According to PBE0-D3(BJ), the gas-phase reaction CH3Br → CH3 + Br has an initial-state C-Br bond length for the ligand that is lost of 1.932 Å, a total Mayer-Wiberg bond order to the leaving ligand of 1.01, a relaxed force constant of the dissociating bond of 270 N/m, a total Bader charge of the departing ligand in the reactant complex of -0.15 e and an electronic bond dissociation energy without fragment relaxation of 341 kJ mol⁻¹.